First-principles data

r2SCAN predicts that MgZnO2 (space group Cmmm) (-0.8% biaxial strain in the (001) plane) has a V/N of 12.2 Å3/atom. r2SCAN predicts that CdPb2SeTe2 (space group I4mm, No. 107) (+3% biaxial strain in the (001) plane, other dimensions held) has an average nearest-neighbour interatomic distance of 2.986 Å, a shortest Cd nearest-neighbour distance of 2.791 Å and a longest center-to-vertex distance in the Cd coordination polyhedron of 3.248 Å. GFN1-xTB (tight binding) predicts that WSSe (space group P-6m2, No. 187) (-3% biaxial strain in the (0001) plane) has an orientationally averaged effective hole mass (harmonic average) of 1.476 m_e, a strain-induced change in total energy of 23.07 meV/atom and an average in-plane stress (tensile positive) of -7.396 GPa. GFN1-xTB (tight binding) predicts that GaAs (space group Pa-3) (on the lattice of InAs) has a speed of sound (longitudinal, polycrystalline) of 3.740 km/s, a transverse elastic wave velocity in the polycrystal of 2.243 km/s and a Debye characteristic temperature from elastic data of 255.9 K. In experiments on unstrained GaAs (F-43m), the longitudinal speed of sound is 5150 m/s and the transverse speed of sound is 3.35 km/s (single crystal, 300 K, piezoelectrically active shear mode). In experiments on unstrained GaAs (zincblende, F-43m), the Debye temperature is 344 K (300 K). MACE-MPA-0 (machine-learned potential) gives In4PSb3 (space group Pmm2, No. 25) (+2.4% uniaxial strain along [001]) a V/N of 33.6 Å3/atom. PBE predicts that MnVHf (space group Imma, No. 74) (-2% uniaxial strain along [001]) has a longest center-to-vertex distance in the Hf coordination polyhedron of 3.099 Å and an average Poisson strain of 0.746 %. r2SCAN predicts that fluorite-type CoSi2 (+2.4% biaxial strain in the (001) plane) (remark: without LO-TO splitting) has a highest phonon wavenumber at q = 0 (without LO–TO splitting) of 367 1/cm. r2SCAN gives CaFe2PAs (space group P3m1) (at 4 GPa) a net magnetic moment μ of 0.03 μ_B/atom.